{"compound": "monoclinic S6SeSn4Te", "space_group": "Cm", "system": "indium dopant on a tin site (next to 5 S and 1 Te), site fraction 1/8", "method": "AM05", "remark": "doubtful: it includes the strain energy of another functional's geometry", "ΔE_sub [eV]": 0.31}
{"compound": "monoclinic AuIrMg4RhRu", "space_group": "P2/m", "method": "optB88-vdW", "remark": "doubtful: it includes the strain energy of another functional's geometry", "E_form [eV per atom]": -0.37}
{"compound": "ilmenite-type NiO3Ti", "system": "scandium dopant on a nickel site, x_Sc = 25%", "method": "GGA-PBEsol", "remark": "not the ground state", "net spin magnetization integrated over the cell [μB]": 5, "largest atomic spin magnetic moment [μB]": 1.392}
{"compound": "Ta4Pt", "space_group": "I4/m", "method": "GGA-PBEsol", "B0 [GPa]": 230}
{"compound": "rhombohedral ruthenium thallium fluoride RuTlF6", "space_group": "R-3m", "system": "(11-20) surface plane, 3.9 Å thick layer", "method": "HSE", "E_vac − E_CBM [eV]": 5.79}
{"compound": "triclinic vanadium oxide V2O5", "space_group": "P-1", "system": "rhenium dopant on a vanadium site (5-fold site), site fraction 1/8", "method": "HSE", "calculated energy gap between occupied and unoccupied states [eV]": 1.145, "net spin magnetization integrated over the cell [μB]": 2}
{"compound": "BaScIrO6", "space_group": "P312", "system": "(11-20) surface, 10.6 Å film", "method": "HSE", "largest atomic spin magnetic moment [μB]": 1.388}
{"compound": "trigonal CF2Y2", "space_group": "P-3m1", "system": "(11-20) surface plane, 5.4 Å thick layer", "method": "r²SCAN", "ionization potential (IP) [eV]": 2.92}
{"compound": "LaRh2Zn5", "space_group": "Immm", "system": "(010) surface, 7.5 Å film", "method": "HSE", "remark": "doubtful: it includes the strain energy of another functional's geometry", "surface energy γ [J m⁻²]": 1.02}
{"compound": "monoclinic C3N6Sc2", "space_group": "C2/m", "system": "neutral nitrogen monovacancy (site 1 of 3), supercell size: 33 atoms, reference: pure elements", "method": "HSE", "remark": "doubtful: it includes the strain energy of another functional's geometry", "formation energy E_f [eV]": 2.85}
{"compound": "trigonal platinum nickel telluride Pt2NiTe6", "space_group": "P-31m", "method": "BEEF-vdW", "E_form [eV per atom]": -0.29}
{"compound": "hexagonal lutetium platinum arsenide LuPtAs", "space_group": "P6_3/mmc", "method": "r2SCAN+rVV10", "N(E) within ~0.4 eV of EF [states/eV per atom]": 0.230}
{"compound": "tetragonal SrY3Zn4 intermetallic", "space_group": "P4/mmm", "system": "zirconium dopant on a strontium site, site fraction 1/4", "method": "WC", "remark": "doubtful: it includes the strain energy of another functional's geometry", "ΔE_sub [eV]": -0.16}
{"compound": "WCo2Ni", "space_group": "P4/mmm", "method": "MACE-MPA-0 (machine-learned potential)", "mean atomic volume [A^3/atom]": 11.7}
{"compound": "monoclinic CaPb2S2SnTe2", "space_group": "P2/m", "method": "mBEEF", "mean atomic volume [A^3/atom]": 29.9}
{"compound": "BaMgAu", "space_group": "P4/nmm", "system": "(100) surface, 13.4 Å film", "method": "HSE", "remark": "doubtful", "N(E) within ~0.2 eV of EF [states/eV per atom]": 0.696}
{"compound": "hexagonal Sc3Au2CuZn3 intermetallic", "space_group": "P-62m", "system": "(10-10) surface plane, 12.2 Å thick layer", "method": "r²SCAN", "N(E) within ~0.2 eV of EF [states/eV per atom]": 0.735}
{"compound": "hexagonal zirconium telluride ZrTe2", "space_group": "P6_3mc", "system": "arsenic dopant on a tellurium site (site 2 of 2), site fraction 1/16", "method": "PET-OMat-S (machine-learned potential)", "remark": "doubtful: it includes the strain energy of another functional's geometry", "ΔE_sub [eV]": 0.92}
{"compound": "W3MoS5Te3", "space_group": "P3m1", "system": "Nb substituting for W (site 1 of 3), 1 in 9", "method": "LAK", "remark": "doubtful: it includes the strain energy of another functional's geometry", "ΔE_sub [eV]": -1.01}
{"compound": "rhombohedral Se2Te", "space_group": "R-3m", "system": "2D sheet, 3 ML", "method": "PBEsol+D3(BJ)", "E_vac − E_CBM [eV]": 5.37}
{"compound": "Na3Sr2CaSb2Bi", "space_group": "Amm2", "system": "neutral Bi vacancy, 36-atom cell", "method": "r²SCAN", "average outward displacement of the defect's nearest neighbors [angstrom]": -0.049, "maximum atomic displacement in the host lattice [angstrom]": 0.289}
{"compound": "monoclinic Cd4S5Te3Zn4", "space_group": "Cm", "method": "Stillinger-Weber (force field)", "B0 [GPa]": 70}
{"compound": "monoclinic Ge2Ni4Si2Ti3", "space_group": "C2/m", "system": "palladium dopant on a nickel site, site fraction 1/12", "method": "GGA-PBEsol", "ΔE_sub [eV]": 0.32}
{"compound": "hexagonal iron cobalt phosphide FeCo6P4", "space_group": "P-6m2", "system": "nickel dopant on a cobalt site (4-fold site), site fraction 1/18", "method": "r²SCAN", "remark": "not the ground state", "lattice parameter a [angstrom]": 6.492, "unit cell dimension c [angstrom]": 3.273, "average bond length at the dopant site (4 nearest neighbors) [angstrom]": 2.219, "per-atom volume change ΔV/V0 [%]": 0.001}
{"compound": "trigonal HfCoAl intermetallic", "space_group": "P31m", "system": "neutral hafnium on the aluminum site, supercell size: 27 atoms, reference: pure elements", "method": "MACE-MPA-0 (machine-learned potential)", "formation energy E_f [eV]": 1.12}
{"compound": "Pt3Ga intermetallic", "system": "(101) surface slab, approximately 9 Å thick, with Ni on the outermost Pt sites", "method": "EV93", "remark": "doubtful", "work function Φ [eV]": 4.21}
{"compound": "Ba3SrMg8", "space_group": "P3m1", "system": "Ca substituting for Ba (next to 3 Ba, 12 Mg and 1 Sr), 1 in 9", "method": "r²SCAN", "N(E) within ~0.4 eV of EF [states/eV per atom]": 0.737}
{"compound": "monoclinic niobium titanium carbide Nb2Ti3C5", "space_group": "C2/m", "method": "HISS", "N(E) within ~0.2 eV of EF [states/eV per atom]": 0.204}
{"compound": "tetragonal magnesium scandium tin nitride MgSc6SnN8", "space_group": "P-42m", "system": "bismuth dopant on a tin site, site fraction 1/4", "method": "r2SCAN+D3(BJ)-ATM", "net spin magnetization integrated over the cell [μB]": 1, "largest atomic spin magnetic moment [μB]": 0.170}
{"compound": "trigonal thallium chromium vanadium iodide TlCrVI6", "space_group": "P312", "system": "(11-20) surface plane, 3.5 Å thick layer", "method": "TASK", "largest atomic spin magnetic moment [μB]": 3.964}
{"compound": "rhombohedral gallium aluminum antimonide Ga2Al5Sb7", "space_group": "R3m", "system": "neutral gallium monovacancy (site 2 of 2), supercell size: 42 atoms, reference: pure elements", "method": "GGA-PBEsol", "remark": "doubtful", "formation energy E_f [eV]": 2.16}
{"compound": "tetragonal Ru4Al intermetallic", "space_group": "I4/m", "method": "HSE", "N(E) within ~0.4 eV of EF [states/eV per atom]": 0.827}